Computed values

According to harmonic transition-state theory on RPBE//rev-vdW-DF2, the dissociation of adsorbed CO into adsorbed C and O atoms on Ru(0001) with 5.9 preadsorbed CO per nm² (in-plane cell area 1.02 nm²) (remark: any barrier to entering the layer is left out) has a base-10 logarithm of the reaction probability per incident gas molecule at 300 °C, if not blocked by the layer of -12.7.

At the harmonic transition-state theory on rev-vdW-DF2 level, the reaction Rh(acac)(CO)2* → Rh(acac)(CO)* + CO* on Rh(111) precovered with 10.2 O per nm² (1.57 nm² cell, acac: acetylacetonate) (remark: this method missed its lab check on clean surfaces' barriers; any barrier to entering the layer is left out; DFT didn't follow the whole path; may be too fast, as any rise to the separated fragments isn't counted) shows a base-10 logarithm of the reaction probability per incident gas molecule at 300 °C, if not blocked by the layer of -0.1.

At the harmonic transition-state theory on rev-vdW-DF2 level, SiI2* → SiI* + I* on Si-terminated C54-TiSi2(111) (17.6 preadsorbed Si/nm²) (in-plane cell area 1.36 nm²) (remark: this method missed its lab check on clean surfaces' barriers; the layer has a lower arrangement that the search missed; the surface itself rearranges; the layer rearranges into a lower form than its reference; the search may have missed a lower arrangement of the layer) shows a log10 of the reaction probability per gas-surface collision at 300 °C of 0.0.

At the harmonic transition-state theory on RPBE//rev-vdW-DF2 level, the reaction Mo((CH3)3CN)2(N(CH3)2)2* → Mo((CH3)3CN)(N(CH3)2)2* + (CH3)3CN* on Mo(110) precovered with 3.4 C2H5 per nm² (in-plane cell area 1.75 nm²) (remark: may be too fast, as any rise to the separated fragments isn't counted) shows a base-10 logarithm of the reaction probability per incident gas molecule at 300 °C, if not blocked by the layer of -43.6.

At the harmonic transition-state theory on rev-vdW-DF2 level, the reaction Cu(hfac)2* → Cu(hfac)* + hfac* on Al-terminated θ-CuAl2(001) precovered with 0.5 hfac per nm² (1.83 nm² cell, hfac: hexafluoroacetylacetonate) (remark: this method missed its lab check on clean surfaces' barriers; the surface itself rearranges; no saddle was found on the path; may be too fast, as any rise to the separated fragments isn't counted) shows a base-10 logarithm of the reaction probability per incident gas molecule at 300 °C, if not blocked by the layer of 0.0.

According to harmonic transition-state theory on optB88-vdW//rev-vdW-DF2, the reaction Ni(iPr-amd)2* → Ni(CH3CH(CH2)NC(CH3)NCH(CH3)CH3)(iPr-amd)* + H* on Al/Ni-terminated NiAl(110) precovered with 8.5 H per nm² (1.64 nm² cell, iPr-amd: N,N'-diisopropylacetamidinate) (remark: the same calculation in rev-vdW-DF2 missed its lab check on clean surfaces' barriers; any barrier to entering the layer is left out; may be too fast, as any rise to the separated fragments isn't counted) has a base-10 logarithm of the reaction probability per incident gas molecule at 300 °C, if not blocked by the layer of -6.5.

At the harmonic transition-state theory on r2SCAN+rVV10//rev-vdW-DF2 level, the reaction Si3H8* → SiH3SiH2SiH2* + H* on Si-terminated tetragonal MoSi2(112) precovered with 12.1 O per nm² (1.24 nm² cell) (remark: the same calculation in rev-vdW-DF2 missed its lab check on clean surfaces' barriers; the layer has a lower arrangement that the search missed; the surface itself rearranges; may include a further rebuilding of the surface; any barrier to entering the layer is left out; the saddle is mainly another motion than the bond's breaking) shows a base-10 logarithm of the reaction probability per incident gas molecule at 300 °C, if not blocked by the layer of -4.8.

According to harmonic transition-state theory on RPBE//rev-vdW-DF2, AlH2Cl* → AlHCl* + H* on Ir(111) has a log10 of the reaction probability per gas-surface collision at 300 °C of 0.0.

At the harmonic transition-state theory on rev-vdW-DF2 level, the reaction NiCp2* → Ni(cyclo[CCHCHCHCH])(Cp)* + H* on Ni/Si-terminated NiSi(111) precovered with 1.9 (Cp) per nm² (in-plane cell area 1.54 nm²) (remark: this method missed its lab check on clean surfaces' barriers; any barrier to entering the layer is left out; may be too fast, as any rise to the separated fragments isn't counted) shows a base-10 logarithm of the reaction probability per incident gas molecule at 300 °C, if not blocked by the layer of -0.5.

At the harmonic transition-state theory on rev-vdW-DF2 level, *AlH(CH3)Cl → *AlH(CH3) + *Cl on the Al/Ir-terminated IrAl(110) facet (remark: this method missed its lab check on barriers) shows a log10 of the reaction probability per gas-surface collision at 300 °C of 0.0.